Formula; Space group; Case; Functional; Calculated band-gap energy [eV]
InZnZr2; #123; (110)-oriented surface, 8.6 Å film; DFT-PBEsol; 0.00
GaLaRh; #194; (11-20)-oriented surface, 6.5 Å film; DFT-HSE06; 0.00
O4PbZr; #109; (110)-oriented surface, 12.3 Å film; TASK; 2.14
AlGaMgS3Te; #1; -; mBJ; 3.21